r²SCAN gives neutral antisite Au on the Y sublattice in monoclinic YAu₆Al (C2/m) (32-atom supercell, referenced to the pure elements) a defect formation energy of 3.10 eV. r2SCAN+D3(BJ) gives Mg2Cd2Zn4AsTe7 (P1) (close pair) (remark: doubtful: it includes the strain energy of another functional's geometry) a pairwise interaction energy ΔE_int (positive = repulsive) of -0.008 eV. rVV10 gives orthorhombic CaThBr₆ (Pmma) (remark: doubtful) an electron effective mass of 4.14 mₑ. r2SCAN+rVV10 gives a Bi atom occupying a Ca lattice site in tetragonal BaCaMn₂O₅ (P4/mmm) (1/4 substitution) (remark: not the ground state) a density of electronic states g(E) within roughly 0.4 eV on either side of the Fermi level of 0.173 states/eV per atom, a DOS spin polarization near E_F of 99.74 %, a net magnetic moment of the simulation cell (spin only) of 33 μB and a maximum site-projected spin moment of 3.527 μB. HSE gives the (010) surface of Ag2GeS3 (P21/c) (9.7 Å film) a valence band maximum below the vacuum level of 6.50 eV. MACE-MPA-0+D3(BJ) (machine-learned potential) predicts that monoclinic MgHg₃O₂S₂ (C2) has a v_t (polycrystal) of 1.220 km/s and a Debye temperature from elastic constants of 151.9 K. r²SCAN gives a (100)-oriented surface of tetragonal Pd₆SnTe₂ (I4mm) (t_film = 4.0 Å) a mean nearest-neighbour distance of 2.629 Å, a height difference between the highest and lowest nuclei in the film of 3.170 Å and a closest atom–atom distance of 2.592 Å. rVV10 predicts that a two-dimensional (2D) nanosheet of monoclinic Mo₄S₅Se₂Te (Pm) (N = 2 layers) has a cleaving energy of 0.48 J/m2. SevenNet-0 (machine-learned potential) predicts that a neutral S-on-Sn antisite (site 4 of 4) in Pb2Sn4S3Se3 (P3m1) (36-atom cell, from the pure elements) has a defect formation energy of 1.01 eV. BEEF-vdW gives a neutral Ge vacancy (4-fold site) in tetragonal Ba₂Zn₄InGe₃ (P-4m2) (30-atom supercell, referenced to the pure elements) (remark: doubtful: it includes the strain energy of another functional's geometry) a defect formation energy of 0.79 eV. r2SCAN+SOC predicts that Mo substituting for Nb (site 1 of 2) in ZrNb2WN4 (P3m1) (1 in 8) has a density of electronic states g(E) within roughly 0.4 eV on either side of the Fermi level of 0.295 states/eV per atom. HSE gives a neutral Ba vacancy in monoclinic BaTiV₂O₈ (C2/m) (48-atom supercell, referenced to the pure elements) (remark: doubtful: it includes the strain energy of another functional's geometry) a defect formation energy of 12.36 eV. HSE gives a (11-20)-oriented surface of rhombohedral MnFeNi₂ (R3m) (t_film = 7.3 Å) (remark: doubtful: it includes the strain energy of another functional's geometry) a γ_surf of 0.94 J/m2. PET-OMat-S (machine-learned potential) predicts that Br substituting for S (site 2 of 4) in ZrSn3S6Te2 (Cm) (1 in 12) has a substitution energy E_sub of -0.60 eV. HISS gives neutral antisite Si on the Bi sublattice in a sheet of SiBiTe₃ (30 atoms/cell) a valence band maximum below the vacuum level of 5.28 eV. PET-OMAD-S (machine-learned potential) gives a neutral Pt vacancy (site 3 of 5) in tetragonal Pt₁₂AgZn₃ (P4/mmm) (32-atom supercell, referenced to the pure elements) a defect formation energy of 1.39 eV. HSE predicts that monoclinic Hf₃Zr₁₃W₂P₁₈ (C2) (distant pair) (remark: doubtful: it includes the strain energy of another functional's geometry) has a pairwise interaction energy ΔE_int (positive = repulsive) of 0.222 eV. HSE gives rhombohedral InGa₂Al₃As₆ (R3) a calculated maximum gap around the Fermi energy of 1.608 eV and a calculated gap between the highest occupied and lowest unoccupied levels of 1.608 eV. r2SCAN+SOC gives tetragonal Sc₂NbSi₂ (P4/mbm) (remark: doubtful: it includes the strain energy of another functional's geometry) a heat of formation of -0.72 eV per atom. N12 predicts that the (10-10) surface of MgHf2Ni4Al (P-3m1) (3.6 Å film) has a work function φ of 3.47 eV. HSE gives a (110)-oriented surface of tetragonal NiAl₄ (I4/mmm) (t_film = 7.8 Å) (remark: doubtful: it includes the strain energy of another functional's geometry) a γ_surf of 1.37 J/m2. r²SCAN gives TlNi3O6 (C2/m) a heat of formation of -0.95 eV per atom. MS1 gives a Na atom occupying a Ta lattice site in M-type gadolinium tantalate (1/4 substitution) (remark: doubtful) a net magnetic moment of the simulation cell (spin only) of 10 μB and a maximum site-projected spin moment of 6.816 μB. SG4 gives the (100) surface of TaNb2C3 (P4/nmm) (4.7 Å film) (remark: doubtful: it includes the strain energy of another functional's geometry) a γ_surf of 3.66 J/m2. PET-OMAD-S (machine-learned potential) gives a (100)-oriented surface of monoclinic Pt₃Cu₄ (C2/m) (t_film = 5.2 Å) a γ_surf of 1.81 J/m2. HSE12s predicts that trigonal UCu₂As₂ (P-3m1) has a magnetic moment of 0.40 μB/atom. r²SCAN predicts that a Nb atom occupying a Si lattice site in tetragonal Zn₂SiO₄ (zinc silicate) (I-42d) (1/4 substitution) (remark: doubtful: a missing or small moment may come from starting with too little spin, or none) has a substitution energy E_sub of 2.57 eV. PBEsol+DMFT gives orthorhombic AgCrTiS₄ (I2₁2₁2₁) a maximum PM-phase persistent d-shell moment of 3.063 μB and a maximum equal-time d-shell moment of 3.288 μB. HISS gives a (010)-oriented surface of orthorhombic GdSeO₃Cl (Pnma) (t_film = 7.0 Å) a maximum site-projected spin moment of 6.917 μB. GGA-PBEsol predicts that a (010) slab of InBi (indium bismuthide) (thickness ≈ 8 Å, indices referred to the ordered cell, Al substituted for the outermost In) has a mean nearest-neighbour distance of 3.060 Å, a thickness between the outermost atoms of 5.332 Å and a minimum distance d_min from a substitution site to any atom in the rest of the slab of 3.007 Å. GGA-PBEsol gives a neutral Y interstitial in YW4O12 (I4/mmm) (34-atom cell, from the pure elements) (remark: doubtful) a defect formation energy of -3.46 eV. HSE gives a (10-10)-oriented surface of trigonal YGa₃Al₂ (P-3m1) (t_film = 11.7 Å) a work function φ of 4.18 eV.